DFT results

We ran PBEsol on the (001) facet of ZrS$_{2}$ (zirconium disulphide) (space group P2$_{1}$/c) (9.3 Å slab) and found that its surface energy σ is 0.92 J/m2.

We ran r²SCAN on the (010) facet of Cu$_{3}$Al (space group P2$_{1}$/m) (6.7 Å slab) (remark: doubtful: it includes the strain energy of another functional's geometry) and found that its surface energy σ is 1.66 J/m2.

We ran PBEsol on the (010) facet of HfTiN (space group Cmmm) (11.2 Å slab) and found that its work function is 3.62 eV.

When Co$_{2}$Cu$_{3}$ (space group Immm) is calculated with PBEsol, the total magnetic moment per atom is 0.58 μ_B/atom.

When a 2D form of GeSSe is calculated with PBE (remark: doubtful), the work function is 5.79 eV.

When a 2D form of BiCrS$_{2}$Br$_{2}$ (space group Pmm2) (1L) is calculated with r²SCAN (remark: doubtful), the valence band maximum below the vacuum level is 6.67 eV.

We ran LDA on SnGeSi$_{4}$ (space group Imm2) and found that its theoretical min. direct gap is 0.247 eV.

We ran PET-OMat-S+D3(BJ) (machine-learned potential) on a neutral In vacancy in InAs (space group P3m1) (36-atom cell, As-rich) and found that its formation energy is 2.70 eV.